compound & space group & theory & elastic stiffness constant C$_{13}$ [GPa] & elastic stiffness constant C$_{33}$ [GPa] & elastic stiffness constant C$_{44}$ [GPa] & Voigt-Reuss-Hill Poisson ratio ν$_{VRH}$ \\
\hline
V-Cu-Ga compound V$_{2}$CuGa & P4/mmm, No. 123 & HSE06 & 133.6 & 262.0 & 119.4 & 0.343 \\